Calculated properties

- bare Ir(111), Br atom (bonded to Ti) of intact adsorbed TiBr4, coverage 0.98 per nm²: r2SCAN+rVV10 Br–Ti bond length 2.38 angstrom, vertical distance above the highest heavy atom of the adsorbate-free surface 3.7 angstrom